DFT results

| compound | system | functional | remark | lower end of the estimated range of log10 of the oxidised Cu versus SiO2 uptake-rate ratio at 250 °C | lower end of the estimated range of log10 of the oxidised Cu versus SiO2 uptake-rate ratio at 350 °C | upper limit of the base-10 logarithm of the uptake rate on oxidised copper relative to SiO2 at 250 °C | upper limit of the base-10 logarithm of the uptake rate on oxidised copper relative to SiO2 at 350 °C |
|---|---|---|---|---|---|---|---|
| Cu2O(100) with 5.6 bridging OH per nm² (a model of copper's native oxide) versus amorphous SiO2 with 4.1 OH per nm² | initial uptake of tricarbonyl(trimethylenemethane)ruthenium after the inhibitor aniline (100 Pa; a layer with a one-molecule gap in each cell wherever it stays), precursor at 10 Pa | transition-state theory on rev-vdW-DF2//r2SCAN+rVV10 (no better than guessing on published processes) | this method missed its lab check on sticking probabilities; first steps on ideal surfaces, not a film's selectivity; one patch of a glass that a learned potential made; the limits are for a further step that takes 1 s or no time; the reference surface relaxed to a lower form; the slab has a lower form; this approach missed its lab check on selectivity; uptake on oxidised Cu is rough | -11.8 | -9.9 | -9.5 | -5.8 |